First-principles data

With mBEEF, we obtain for Sb2 Sr1 Ta1 (R3̄m) a formation enthalpy of -0.31 eV per atom.